DFT results

Crystal	Space group	Case	Theory	Remark	Result
CoCuAl	I4mm	-	DFT-r2SCAN	doubtful: it includes the strain energy of another functional's geometry	heat of formation -0.14 eV atom⁻¹
WN	-	(11-20) film, about 7 Å thick, with Mo for the outermost W	DFT-PBE	-	⟨d<sub>NN</sub>⟩ 2.137 Å; separation of the outermost nuclei along the surface normal 5.573 Å; nearest-neighbor distance between a substituted site and the rest of the film 2.117 Å